Calculated properties

Within r²SCAN+rVV10//rev-vdW-DF2, the elementary step CHC* + * → CH* + C* on Rh(211) (remark: the same calculation in rev-vdW-DF2 missed its lab check; the slab's lower magnetic state isn't used) is found to have a reaction barrier measured from the adsorbed reactant of 1.52 eV.

Within r²SCAN on r²SCAN+rVV10 geometries, one HCl molecule in hydrogenated amorphous silicon carbonitride (SiCN:H) with 39% H (modelled as Si36N22C28H54) (at one cell's lowest site, centred 2.7 Å from the nearest atom of the undisturbed glass, closest contact H to N 1.66 Å) (remark: not checked against measurements; the glass is a bond-switching model; for the intact gas, which may also react with the glass) is found to have a solution energy E_sol (gas-phase reference, negative = bound) of -0.35 eV.

cleavage of the P(SH)₂–SH bond in gas-phase P(SH)₃ was studied in PBE0-D3(BJ)//ωB97X-D3(BJ) (remark: not checked against measurements), where its bond dissociation energy at 0 K equals 2.57 eV.

Within DLPNO-CCSD(T)/CBS//B3LYP-D4 plus ωB97M-V/SMD solvation, Si–Si bond scission by HF₂⁻ in water for the silicon model cluster SiH₂(OH)–SiH₂SiH₃ (1 M etchant, 3 more waters treated explicitly, associative channel) (remark: this method missed its lab check) is found to have a Gibbs free energy barrier at 25 °C (largest rise from the reactants or any preceding minimum) of 62.8 kJ mol⁻¹ and a log10(k_Eyring/s⁻¹) per bond at 25 °C with 1 mol/L etchant of 1.8.

Within rev-vdW-DF2, NH overlayer on RhAl(110) with both Al and Rh exposed (simulation cell of 1.01 nm² in the surface plane) (remark: not checked against measurements; the surface itself rearranges) is found to have a ΔEf per adsorbate at 8.9 nm^-2 vs. NH₃(g) and H₂(g), mean of -0.04 eV, a ΔEf per adsorbate at 9.9 nm^-2 vs. NH₃(g) and H₂(g), mean of 0.01 eV, a ΔEf per adsorbate at 11.9 nm^-2 vs. NH₃(g) and H₂(g), mean of 0.20 eV and a ΔEf per adsorbate at 12.9 nm^-2 vs. NH₃(g) and H₂(g), mean of 0.33 eV.

the gas-phase reaction B(nPr)Cl2 → BCl2 + nPr was studied in a collision-limit estimate on CCSD(T)//PBE0-D3(BJ) (remark: not checked against measurements), where its log₁₀ of the upper-bound high-pressure-limit rate coefficient in s⁻¹ at 200 °C equals -27.5, its log₁₀ of the upper-bound high-pressure-limit rate coefficient in s⁻¹ at 300 °C equals -19.2 and its log₁₀ of the upper-bound high-pressure-limit rate coefficient in s⁻¹ at 400 °C equals -13.4.

Within ωB97X-D3(BJ), gaseous SiI⁺ (singlet, cation of: iodosilylidyne radical) is found to have a Hirshfeld charge on Si of 0.67 e and a Hirshfeld charge on I of 0.33 e.

Within r²SCAN+rVV10 on rescaled rev-vdW-DF2 geometries, Al in place of one Ru atom 4.2 Å below the Al/Ru-terminated RuAl(110) surface (remark: the same calculation in rev-vdW-DF2 missed its lab check on pure metals; the slab may have a lower magnetic state) is found to have a ΔE_sub (Al from Al(s), Ru to Ru(s)) of 0.19 eV.

Ti(N(CH3)2)Cl2 adsorbed on Si-terminated C54-TiSi2(111) was studied in rev-vdW-DF2, where its net Bader charge of the adsorbate equals -0.26 e, its adsorbate-induced work function change, one adsorbate per 1.36 nm² equals -0.23 eV and its upper end of the adsorbate's harmonic vibrational spectrum equals 3031 1/cm.

The band of the rock of CH3 bonded to Si (mixed with the wag of SiH2 bonded to C and Si; the higher in wavenumber of 2 such; 2 modes per cell) at the reacting site after the step SiH3CH3(g) → SiH2CH3* + H* (at two bonded surface atoms (bare Si and bare Si)) on otherwise H-covered Si(110) (1.3 nm² cell) was studied in r²SCAN+rVV10 (remark: the product may have lower forms), where its fraction of the band's vibrational character from the assigned motion equals 59 %.

The etch step (*O)2SiF2 + CF2(g) → (*O)SiF2-CF2-*O (CF2 inserting into the Si-O back bond) on α-quartz SiO2(0001) with 9.7 F per nm² (1.44 nm² cell) was studied in HSE06-D3(BJ)//r²SCAN+rVV10 with a ωB97M-V cluster correction (remark: r2SCAN+rVV10 missed its lab check on barriers), where its activation energy from the adsorbed state equals 1.06 eV, its TS energy relative to isolated reactants equals 0.86 eV, its Ea,rev equals 1.20 eV and its effective activation energy Ea,eff (greatest rise from any state to any later state) equals 1.06 eV.

a two-atom system of uncharged Cl and Bi in free space (lowest-lying state found, measured from the free-atom dissociation limit) was studied in scalar-relativistic ωB97M-V (remark: not checked against measurements), where its interaction energy ΔE_int at 0.7 Å equals 695.4 eV, its interaction energy ΔE_int at 0.8 Å equals 425.6 eV and its interaction energy ΔE_int at 0.9 Å equals 270.2 eV.

Within transition-state theory on rev-vdW-DF2//r²SCAN+rVV10 (no better than guessing on published processes), the initial uptake of SiH4 with no inhibitor on Ge(100)-(2×1), with one H on each dimer atom versus amorphous SiO2 with 4.1 OH per nm² (precursor at 10 Pa) (remark: this method missed its lab check on sticking probabilities; first steps on ideal surfaces, not a film's selectivity; one patch of a glass that a learned potential made; the slab has a lower form; this approach missed its lab check on selectivity) is found to have an uptake-rate ratio of hydrogen-passivated germanium to SiO₂ at 400 °C (log10 scale) of -1.0, an uptake-rate ratio of hydrogen-passivated germanium to SiO₂ at 500 °C (log10 scale) of -0.7 and an uptake-rate ratio of hydrogen-passivated germanium to SiO₂ at 600 °C (log10 scale) of -0.4.

The reaction Hf(NMe2)4 → C8H23HfN4* + H* (by C-H scission; Hf(NMe2)4 = tetrakis(dimethylamido)hafnium) at a full inhibitor layer of 2,2,6,6-tetramethyl-3,5-heptanedione (enol) (bound by Hthd → C11H19O2* + ½ H2; 1.9 per nm²) on bare Ru(0001) slab (supercell area 1.57 nm², p_gas = 10 Pa) was studied in transition-state theory on optB88-vdW//r²SCAN+rVV10 (remark: not checked against measurements; a product has no bond to the surface, and might desorb; assumes that the H is carried off; with estimated vibrations), where its log10 of the net turnover frequency in s⁻¹ at 150 °C, neglecting competing reactions equals -14.3, its log10 of the net turnover frequency in s⁻¹ at 250 °C, neglecting competing reactions equals -12.8 and its log10 of the net turnover frequency in s⁻¹ at 350 °C, neglecting competing reactions equals -11.8.

Within DFT (LDA), Pca21 Y:ZrO₂ (6.25% Y on the cation sublattice, 1.56% compensating V_O on the O sublattice, dopants filling adjacent (001) cation planes in sequence) (polarization flipped uniformly in a stress-free Zr₃₀Y₂O₆₃ cell, polar layers and nonpolar spacers trading roles) (remark: the same calculation in r2SCAN+rVV10 missed its lab check; real films switch at far lower fields) is found to have an intrinsic coercive field from the maximum slope of the switching path, forward of 9.2 MV/cm and an intrinsic coercive field from the maximum slope of the switching path, backward of 5.2 MV/cm.

MoO₂Br adsorbed on the Si-terminated Mo₃Si(110) surface was studied in rev-vdW-DF2 (remark: this method missed its lab check on binding energies), where its free energy of adsorption with harmonic vibrational contributions at 200 °C and 10 Pa equals -2.90 eV, its free energy of adsorption with harmonic vibrational contributions at 300 °C and 10 Pa equals -2.60 eV and its free energy of adsorption with harmonic vibrational contributions at 400 °C and 10 Pa equals -2.30 eV.

Within ωB97M-V/C-PCM//B3LYP-D4 with no outer waters and a literature proton hydration energy, the dissociation C₄H₄O₄ ⇌ C₄H₃O₄⁻ + H⁺ in water (ligand, in any protonation state: maleate) (remark: the same calculation in ωB97M-V/SMD missed its lab check) is found to have an acidity constant pK_a at 25 °C of 4.8.

A Zn atom (neighbours O at 1.88 and 1.98 Å; H at 1.69 Å; nearest metal In at 2.66 Å; 1.69 Å from the defect) at an O vacancy holding one H (charge -1; as H on metal; the missing O was bonded to 2 In and 1 Zn; nearest metals Zn at 1.8 Å, In at 2.3 Å, In at 2.3 Å, Ga at 3.2 Å and Ga at 3.7 Å) in amorphous InGaZnO4 of low density (4.75 g/cm³) was studied in HSE06 on r²SCAN geometries (remark: such values missed their lab check; a learned potential made the glass; metals trap two of the electrons, and in HSE06 such forms are almost never as stable as charge +1), where its nuclear quadrupole coupling constant C_Q of ⁶⁷Zn equals 28.9 MHz and its ηQ equals 0.86.

Within PBE0-D3(BJ), gaseous InH3(OH2) is found to have a r_min(In–H), centre to ligand of 1.726 Å, a longest In–H coordination distance at the In center of 1.737 Å, an In-O bond distance, center to ligand of 2.441 Å, a q_IAO of the central In of 0.48 e and a net Bader charge on the In center of 1.15 e.

Within DFT (r2SCAN), Mg substituting for Si at the Σ11 (113)[1-10] symmetric tilt grain boundary in fluorite CoSi2 (one solute atom per 0.94 nm²) (remark: not checked against measurements; the host has moments that may be an artifact; the fracture surfaces are metastable) is found to have a Rice-Wang change in work of separation per solute atom, solute at its most stable site on either fracture surface (negative if embrittling) of -1.35 eV, a W_sep(segregated) − W_sep(clean), solute at the lowest-energy site on either fracture surface of -0.23 J/m² and a segregation energy at the free surface for the solute in its preferred site on either fracture surface, zero at a substitutional site in bulk CoSi₂ (negative = segregates) of -2.59 eV.

A Ga vacancy defect neighboring a H interstitial in β-gallium(III) oxide (charge -1, spin 1/2, on the Ga site with 4 O at a mean 1.84 Å, about Cs symmetry, nucleus: Ga with 4 O at 1.83 to 1.87 Å, 3.24 Å from the atom with the most spin, mean of 2 alike) was studied in PBEsol on HSE06 geometries, where its ⁶⁹Ga nuclear quadrupole coupling eQV_zz/h equals 14.9 MHz and its net unpaired spin inside the atomic Voronoi polyhedron equals -0.001 electrons.

Within r²SCAN+rVV10, a 4-layer stack of GaSe in AbbA BccB AbbA BccB stacking (registry given bottom first, anions in caps) is found to have a vdW gap d_vdW between layers 1 and 2 from the bottom (atomic plane to atomic plane) of 3.314 Å, a vdW gap d_vdW between layers 2 and 3 from the bottom (atomic plane to atomic plane) of 3.305 Å and a vdW gap d_vdW between layers 3 and 4 from the bottom (atomic plane to atomic plane) of 3.315 Å.

the first TS of the aqueous Zr(OH)₃-OZr(OH)₃ + H₂SO₄ reaction (Zr-O bond breaking, cluster model of ZrO₂) (3 further explicit waters, etchant at 1 mol/L, its parts already together, a path on which the metal first binds the new group; at this point: Zr-O forms) was studied in B3LYP-D4/C-PCM, where its Zr-O bond distance (bond to the leaving group) equals 2.131 Å, its magnitude of the imaginary wavenumber equals 75 1/cm, its forming Zr–O bond distance equals 2.953 Å and its angle θ between the incipient bond and the bond to the leaving group (LG) equals 70 °.

Within rev-vdW-DF2, Mo(N(CH3)2) adsorbed on Mo/Si-terminated tetragonal MoSi2(110) is found to have a shortest Mo_ads–Mo_surf distance of 2.38 Å, a shortest Mo–Si bond length between adsorbate and surface of 2.42 Å, an adsorbate Mo–N bond length of 1.97 Å and a longest carbon-nitrogen bond length in the adsorbate of 1.46 Å.